Simulation summary

Calculations on the reaction Hf(NO3)4 → Hf(NO3)3* + NO3* at a full inhibitor layer of acetic acid (bound by AcOH + OH* → C2H3O2* + H2O; 6.7 per nm²) on a-HfO2 slab with 6.7 surface OH per nm² (1.19 nm² supercell, gas pressure 10 Pa) with transition-state theory on HSE06-D3(BJ)//r2SCAN+rVV10 (remark: not checked against measurements; a higher saddle may lie on the way; a surface atom is drawn up, over an unknown barrier; no saddle was found; one patch of a glass that a learned potential made; the product can fall back, so it assumes a further step that takes 1 s; the products lie above the transition state; with estimated vibrations) yield a log10(net TOF / s⁻¹) at 150 °C, without competing reactions of -28.8, a log10(net TOF / s⁻¹) at 250 °C, without competing reactions of -24.4 and a log10(net TOF / s⁻¹) at 350 °C, without competing reactions of -23.0.
Calculations on the reaction [C4H9S]* + Ru(EtCp)(NC4H4) → EtCp* + [C4H9S]Ru(NC4H4) (Ru(EtCp)(NC4H4) = (ethylcyclopentadienyl)(pyrrolyl)ruthenium) at a full inhibitor layer of butanethiol (bound by BuSH → C4H9S* + ½ H2; 5.6 per nm²) on clean TiN(100) (1.78 nm² supercell, gas pressure 10 Pa) with transition-state theory on r2SCAN+rVV10 (remark: not checked against measurements; from a constrained structure, not a true saddle; its electronic state is in doubt; the final products' energy is unknown; the reference layer relaxed to a lower form; with estimated vibrations) yield a log10(net TOF / s⁻¹) at 150 °C, without competing reactions of -96.4, a log10(net TOF / s⁻¹) at 250 °C, without competing reactions of -78.2 and a log10(net TOF / s⁻¹) at 350 °C, without competing reactions of -65.8.